Calculated properties

According to r2SCAN with HSE06 band edges, the Cr/InAs(110) metal-semiconductor junction (remark: this method failed a lab check: a barrier's change between two contacts on one III–V crystal; this method failed a lab check: a barrier's change between two nitrides or other such compounds on Si or Ge) has an electron Schottky barrier of -0.653 eV and a hole Schottky barrier of 0.902 eV.

According to r2SCAN+rVV10 with HSE06 band edges, P63/mmc AlTi4N3(0001) on C2/c ZrMo2O8(20-1) (remark: this method failed a lab check: a barrier's change between two metals on one substrate) has an electron Schottky barrier of 0.296 eV and a hole Schottky barrier of 4.03 eV.

According to r2SCAN+rVV10 with HSE06 band edges, the Au(110)/YNbO4(22-1) contact, lattice match 2 (remark: this method failed a lab check: a barrier's change between two metals on one substrate) has an electron Schottky barrier of 1.82 eV and a hole Schottky barrier of 3.36 eV.

At the r2SCAN+rVV10 with HSE06 band edges level, the MoSi2(001)/In2Si2O7(110) contact, lattice match 2 (remark: this method failed a lab check: a barrier's change between two metals on one substrate) shows an electron Schottky barrier of 0.374 eV and a hole Schottky barrier of 4.40 eV.

At the r2SCAN+rVV10 with HSE06 band edges level, the ErSb(100)/RbH(100) contact (remark: this method failed a lab check: a barrier's change between two metals on one substrate; 4f levels left out) shows an electron Schottky barrier of 0.273 eV and a hole Schottky barrier of 3.63 eV.

At the r2SCAN with HSE06 band edges level, the W/Si(001) metal-semiconductor junction shows an electron Schottky barrier of 0.441 eV and a hole Schottky barrier of 0.678 eV. When W on Si is measured, the Schottky barrier for electrons is 0.68 eV (n-type) and the Schottky barrier for holes is 0.45 eV (300 K).

According to r2SCAN+rVV10 with HSE06 band edges, P6/mmm ZrB2(11-20) on Pnma YAlO3(001) (remark: this method failed a lab check: a barrier's change between two metals on one substrate) has an electron Schottky barrier of 2.85 eV and a hole Schottky barrier of 4.51 eV.

According to r2SCAN+rVV10 with HSE06 band edges, the AlTi4N3(0001)/BaZrO3(100) contact (remark: this method failed a lab check: a barrier's change between two metals on one substrate) has an electron Schottky barrier of 0.563 eV and a hole Schottky barrier of 4.12 eV.

According to r2SCAN+rVV10 with HSE06 band edges, P-3m1 Co2AlSi2(01-11) on Fm-3m MgO(100) (remark: this method failed a lab check: a barrier's change between two metals on one substrate) has an electron Schottky barrier of 2.74 eV and a hole Schottky barrier of 3.95 eV.

At the r2SCAN+rVV10 with HSE06 band edges level, the TiAl3(101)/LiNbO2(0001) contact (remark: this method failed a lab check: a barrier's change between two metals on one substrate) shows an electron Schottky barrier of 2.18 eV and a hole Schottky barrier of 0.183 eV.

According to r2SCAN+rVV10 with HSE06 band edges, the Ni3B(010)/cubic GaN(110) contact (remark: this method failed a lab check: a barrier's change between two metals on one substrate) has an electron Schottky barrier of 1.07 eV and a hole Schottky barrier of 1.93 eV.

At the r2SCAN+rVV10 with HSE06 band edges level, the TiN(100)/cubic GeTe(100) contact (remark: this method failed a lab check: a barrier's change between two metals on one substrate) shows an electron Schottky barrier of -0.0852 eV and a hole Schottky barrier of 0.367 eV.

According to r2SCAN+rVV10 with HSE06 band edges, Fm-3m Al(111) on R-3m LaCuO2(01-12) (remark: this method failed a lab check: a barrier's change between two metals on one substrate) has an electron Schottky barrier of 1.10 eV and a hole Schottky barrier of 2.72 eV.

According to r2SCAN+rVV10 with HSE06 band edges, the Pb(100)/BeSe(110) contact (remark: this method failed a lab check: a barrier's change between two metals on one substrate) has an electron Schottky barrier of 1.02 eV and a hole Schottky barrier of 2.32 eV.

At the r2SCAN+rVV10 with HSE06 band edges level, the LaZn(110)/cubic CdS(110) contact (remark: this method failed a lab check: a barrier's change between two metals on one substrate) shows an electron Schottky barrier of -0.109 eV and a hole Schottky barrier of 2.22 eV.

According to r2SCAN+rVV10 with HSE06 band edges, the Nb2AlC(0001)/PrOCl(001) contact (remark: this method failed a lab check: a barrier's change between two metals on one substrate; 4f levels left out) has an electron Schottky barrier of 1.64 eV and a hole Schottky barrier of 4.25 eV.